Calculated properties

α-cristobalite SiO2(101) with a single-silanol density of 4.9 nm⁻², reaction O-SiH2(SiH3)* + NH3 → O-SiH2(NH2)* + SiH4 (co-reactant's ligand exchange; following O-H* + Si3H8 → O-SiH2(SiH3)* + SiH4; the grafted Si is bonded to one O of the surface), 1.63 nm² cell by r²SCAN+rVV10 -> highest occupied level of the slab (before the step, relative to vacuum) -7.14 eV, lowest unoccupied level of the slab (before the step, relative to vacuum) -1.45 eV, change in the cell's outward dipole (at the transition state, from the surface before the step) 0.03 e Å